Formula	Symmetry	Theory	Result
Co$_{2}$Ru$_{2}$TiTa	Imm2, #44	PET-OMat-S (machine-learned potential)	E$_{f}$ -0.19 eV per atom
Zn$_{3}$Mg$_{2}$O$_{5}$	Imm2, #44	SevenNet-0 (machine-learned potential)	G$_{H}$ 41.32 GPa; aggregate Young's modulus Y (VRH) 111.5 GPa; ν$_{H}$ 0.349; v$_{L}$ (polycrystal) 6.390 km/s; transverse wave speed c$_{T}$ in a polycrystalline solid 3.078 km/s; Debye temperature (elastic) 445.5 K